rhombohedral KRhF₆ (#148), (112̄0) slab, 7.5 Å thick film
functional: hybrid DFT (HSE06)
calculated electronic band gap: 2.13 eV

tetragonal CaRh₂GaSi (#107), tin at the gallium position, sublattice concentration 1/5
functional: r²SCAN+D3(BJ)
DOS within ~0.4 eV of EF: 0.365 states/eV per atom

orthorhombic ZrGeSiN₄ (#24), neutral interstitial lithium, 28-atom cell, μi = μi(pure element)
functional: optB88-vdW
remark: doubtful: it includes the strain energy of another functional's geometry
ΔEf: 1.86 eV

Sc2S3 (C2/c)
functional: SevenNet-0 (machine-learned potential)
volume per atom: 21.4 Å3/atom